{"compound": "low-density a-InGaZnO₄ model with ρ = 5.24 g·cm⁻³", "system": "O atom (bonded to 1 In and 2 Ga; 3.67 Å from the defect) at an O vacancy (charge 0; the missing O was bonded to 2 Ga and 1 Zn; nearest metals Zn at 1.4 Å, Ga at 1.7 Å, Ga at 2.8 Å, Ga at 3.6 Å and In at 3.7 Å)", "method": "r2SCAN meta-GGA", "remark": "such values missed their lab check; a learned potential made the glass", "nuclear quadrupole coupling constant C_Q of ¹⁷O [MHz]": 4.56, "quadrupole asymmetry parameter η": 0.47}
{"compound": "indium zinc oxide (amorphous, 1 In per 5 Zn)", "system": "O atom (bonded to 1 In and 3 Zn; 2.61 Å from the defect) at an O vacancy holding two H (charge +2; as one H on metal and a hydroxyl; the missing O was bonded to 1 In and 3 Zn; nearest metals Zn at 1.9 Å, Zn at 2.2 Å, In at 2.3 Å, Zn at 2.8 Å and Zn at 3.1 Å)", "method": "LAK on r2SCAN geometries", "remark": "such values missed their lab check; a learned potential made the glass; the sign means little, as η is near 1", "nuclear quadrupole coupling constant C_Q of ¹⁷O [MHz]": -1.32}
{"compound": "a-In–Ga–Zn–O with cation ratio In:Ga:Zn = 1:1:4", "system": "O atom (bonded to 1 In, 1 Ga and 1 Zn; 2.80 Å from the defect) at interstitial H (charge -1; as H on metal; nearest metals Zn at 1.6 Å, Zn at 1.7 Å, Zn at 2.9 Å, Ga at 3.2 Å and In at 3.5 Å)", "method": "HSE06 on r2SCAN geometries", "remark": "such values missed their lab check; a learned potential made the glass; usually not the lowest form at this charge; includes a lasting rearrangement of the glass", "nuclear quadrupole coupling constant C_Q of ¹⁷O [MHz]": 3.84}
{"compound": "a-In–Ga–Zn–O with cation ratio In:Ga:Zn = 2:1:1", "system": "O atom (bonded to 1 In and 2 Ga; 3.27 Å from the defect) at an O vacancy holding one H (charge +1; as H on metal; the missing O was bonded to 1 In and 2 Ga; nearest metals Ga at 1.8 Å, In at 2.0 Å, Ga at 2.7 Å, Zn at 3.2 Å and In at 3.3 Å)", "method": "LAK on r2SCAN geometries", "remark": "such values missed their lab check; a learned potential made the glass; the sign means little, as η is near 1", "nuclear quadrupole coupling constant C_Q of ¹⁷O [MHz]": -4.78}
{"compound": "amorphous In2O3", "system": "O atom (bonded to 4 In; 2.21 Å from the defect) at interstitial H (charge -1; as a hydroxyl; nearest metals In at 2.6 Å, In at 2.7 Å, In at 2.7 Å, In at 2.8 Å and In at 2.9 Å)", "method": "LAK on r2SCAN geometries", "remark": "such values missed their lab check; a learned potential made the glass; it may ionize in a larger cell; metals trap two of the electrons, and in HSE06 such forms are almost never as stable as charge +1", "nuclear quadrupole coupling constant C_Q of ¹⁷O [MHz]": 1.28}
{"compound": "amorphous In-Ga-Zn oxide (In:Ga:Zn = 5:1:3)", "system": "O atom (bonded to 3 In at 2.06 to 2.13 Å), defect-free, quenched sample 2", "method": "HSE06 on r2SCAN geometries", "remark": "such values missed their lab check; a learned potential made the glass", "nuclear quadrupole coupling constant C_Q of ¹⁷O [MHz]": 6.66}
{"compound": "indium zinc oxide (amorphous, 1 In per 1 Zn)", "system": "O atom (bonded to 3 In and 1 Zn at 1.93 to 2.27 Å), defect-free, melt-quenched sample 3", "method": "r2SCAN meta-GGA", "remark": "such values missed their lab check; a learned potential made the glass", "nuclear quadrupole coupling constant C_Q of ¹⁷O [MHz]": 2.11, "quadrupole asymmetry parameter η": 0.38}
{"compound": "amorphous In-Ga oxide (In:Ga = 1:1)", "system": "O atom (bonded to 2 In; 3.77 Å from the defect) at an O vacancy holding one H (charge -1; as H on metal; the missing O was bonded to 3 In; nearest metals In at 1.6 Å, In at 2.1 Å, Ga at 3.1 Å, In at 3.5 Å and In at 3.6 Å)", "method": "HSE06 on r2SCAN geometries", "remark": "such values missed their lab check; a learned potential made the glass; it may ionize in a larger cell; metals trap two of the electrons, and in HSE06 such forms are almost never as stable as charge +1", "nuclear quadrupole coupling constant C_Q of ¹⁷O [MHz]": 5.91}
{"compound": "a-In–Ga–Zn–O with cation ratio In:Ga:Zn = 1:1:2", "system": "O atom (bonded to 1 Ga and 3 Zn; 3.87 Å from the defect) at interstitial H (charge +1; as a hydroxyl; nearest metals Ga at 2.4 Å, Zn at 2.5 Å, Zn at 2.6 Å, Zn at 2.8 Å and Ga at 2.9 Å)", "method": "r2SCAN meta-GGA", "remark": "such values missed their lab check; a learned potential made the glass", "nuclear quadrupole coupling constant C_Q of ¹⁷O [MHz]": -3.10, "quadrupole asymmetry parameter η": 0.35}
{"compound": "a-In–Ga–Zn–O with cation ratio In:Ga:Zn = 4:1:1", "system": "O atom (bonded to 3 In and 1 Ga; 3.79 Å from the defect) at interstitial H (charge +1; as a hydroxyl; nearest metals In at 2.7 Å, In at 2.7 Å, In at 2.8 Å, In at 3.0 Å and In at 3.1 Å)", "method": "r2SCAN meta-GGA", "remark": "such values missed their lab check; a learned potential made the glass; the structure isn't a minimum in HSE06; includes a lasting rearrangement of the glass", "nuclear quadrupole coupling constant C_Q of ¹⁷O [MHz]": -2.27, "quadrupole asymmetry parameter η": 0.50}
{"compound": "non-crystalline Ga₂O₃", "system": "O atom (bonded to 3 Ga; 3.62 Å from the defect) at an O vacancy holding one H (charge -1; as H on metal; the missing O was bonded to 4 Ga; nearest metals Ga at 1.2 Å, Ga at 1.5 Å, Ga at 3.2 Å, Ga at 3.4 Å and Ga at 3.4 Å)", "method": "r2SCAN meta-GGA", "remark": "such values missed their lab check; a learned potential made the glass; metals trap two of the electrons, and in HSE06 such forms are almost never as stable as charge +1", "nuclear quadrupole coupling constant C_Q of ¹⁷O [MHz]": 4.33, "quadrupole asymmetry parameter η": 0.43}
{"compound": "indium gallium oxide (amorphous, 3 In per 1 Ga)", "system": "O atom (bonded to 3 In; to 4 In without the defect; 3.02 Å from the defect) at an O vacancy (charge +2; the missing O was bonded to 4 In; nearest metals In at 2.3 Å, In at 2.3 Å, In at 2.5 Å, In at 3.0 Å and In at 3.2 Å)", "method": "r2SCAN meta-GGA", "remark": "such values missed their lab check; a learned potential made the glass; includes a lasting rearrangement of the glass", "nuclear quadrupole coupling constant C_Q of ¹⁷O [MHz]": 5.46, "quadrupole asymmetry parameter η": 0.22}
{"compound": "amorphous In-Ga-Zn oxide (In:Ga:Zn = 2:1:2)", "system": "O atom (bonded to 2 In and 1 Zn; 3.84 Å from the defect) at an O vacancy holding one H (charge -1; as H on metal; the missing O was bonded to 2 In and 2 Zn; nearest metals In at 2.2 Å, In at 2.2 Å, Zn at 2.5 Å, Zn at 2.9 Å and Zn at 3.0 Å)", "method": "LAK on r2SCAN geometries", "remark": "such values missed their lab check; a learned potential made the glass; it may ionize in a larger cell; metals trap two of the electrons, and in HSE06 such forms are almost never as stable as charge +1; includes a lasting rearrangement of the glass", "nuclear quadrupole coupling constant C_Q of ¹⁷O [MHz]": 3.16}
{"compound": "indium zinc oxide (amorphous, 1 In per 2 Zn)", "system": "O atom (bonded to 2 In and 2 Zn; 3.99 Å from the defect) at an O vacancy holding one H (charge +1; as H on metal; the missing O was bonded to 1 In and 3 Zn; nearest metals Zn at 1.6 Å, Zn at 2.3 Å, In at 2.3 Å, Zn at 2.9 Å and Zn at 3.6 Å)", "method": "LAK on r2SCAN geometries", "remark": "such values missed their lab check; a learned potential made the glass; includes a lasting rearrangement of the glass", "nuclear quadrupole coupling constant C_Q of ¹⁷O [MHz]": 3.67}
{"compound": "a-In–Ga–Zn–O with cation ratio In:Ga:Zn = 1:2:1", "system": "O atom (bonded to 2 In and 1 Ga; 3.71 Å from the defect) at an O vacancy (charge +2; the missing O was bonded to 1 In and 2 Ga; nearest metals In at 1.8 Å, Ga at 1.9 Å, Ga at 2.2 Å, Ga at 3.5 Å and Zn at 3.7 Å)", "method": "HSE06 on r2SCAN geometries", "remark": "such values missed their lab check; a learned potential made the glass; includes a lasting rearrangement of the glass", "nuclear quadrupole coupling constant C_Q of ¹⁷O [MHz]": 5.32}
{"compound": "a-In–Ga–Zn–O with cation ratio In:Ga:Zn = 4:2:3", "system": "O atom (bonded to 1 In and 2 Zn at 1.92 to 2.09 Å), defect-free, melt-quenched sample 3", "method": "r2SCAN with semicore states", "remark": "such values missed their lab check; a learned potential made the glass", "nuclear quadrupole coupling constant C_Q of ¹⁷O [MHz]": 4.83}
{"compound": "indium zinc oxide (amorphous, 1 In per 3 Zn)", "system": "O atom (bonded to 1 In and 3 Zn at 1.92 to 2.20 Å) (the lower in coupling of 2 such), defect-free, melt-quenched sample 3", "method": "r2SCAN with semicore states", "remark": "such values missed their lab check; a learned potential made the glass", "nuclear quadrupole coupling constant C_Q of ¹⁷O [MHz]": 2.04}
{"compound": "amorphous In-Ga oxide (In:Ga = 1:2)", "system": "O atom (bonded to 2 In and 2 Ga; 2.61 Å from the defect) at interstitial H (charge -1; as H on metal; nearest metals Ga at 1.8 Å, In at 1.9 Å, In at 2.7 Å, Ga at 2.9 Å and Ga at 3.4 Å)", "method": "r2SCAN meta-GGA", "remark": "such values missed their lab check; a learned potential made the glass; usually not the lowest form at this charge", "nuclear quadrupole coupling constant C_Q of ¹⁷O [MHz]": -2.09, "quadrupole asymmetry parameter η": 0.63}
{"compound": "a-In–Ga–Zn–O with cation ratio In:Ga:Zn = 5:1:6", "system": "O atom (bonded to 1 In, 1 Ga and 2 Zn; 3.43 Å from the defect) at interstitial H (charge +1; as a hydroxyl; nearest metals Zn at 2.3 Å, In at 2.4 Å, In at 2.5 Å, Zn at 2.6 Å and In at 3.0 Å)", "method": "r2SCAN meta-GGA", "remark": "such values missed their lab check; a learned potential made the glass", "nuclear quadrupole coupling constant C_Q of ¹⁷O [MHz]": 3.05, "quadrupole asymmetry parameter η": 0.75}
{"compound": "amorphous In-Ga-Zn oxide (In:Ga:Zn = 1:3:2)", "system": "O atom (bonded to 1 In, 1 Ga and 2 Zn; 3.05 Å from the defect) at interstitial H (charge -1; as H on metal; nearest metals Zn at 1.9 Å, In at 1.9 Å, Ga at 2.6 Å, In at 2.8 Å and Zn at 2.8 Å)", "method": "HSE06 on r2SCAN geometries", "remark": "such values missed their lab check; a learned potential made the glass; usually not the lowest form at this charge; includes a lasting rearrangement of the glass", "nuclear quadrupole coupling constant C_Q of ¹⁷O [MHz]": 2.42}
{"compound": "a-In–Ga–Zn–O with cation ratio In:Ga:Zn = 2:2:1", "system": "O atom (bonded to 2 In, 1 Ga and 1 Zn; 3.43 Å from the defect) at interstitial H (charge -1; as H on metal; nearest metals Ga at 1.7 Å, Zn at 1.7 Å, In at 3.0 Å, Ga at 3.0 Å and In at 3.2 Å)", "method": "HSE06 on r2SCAN geometries", "remark": "such values missed their lab check; a learned potential made the glass; usually not the lowest form at this charge; includes a lasting rearrangement of the glass", "nuclear quadrupole coupling constant C_Q of ¹⁷O [MHz]": 1.82}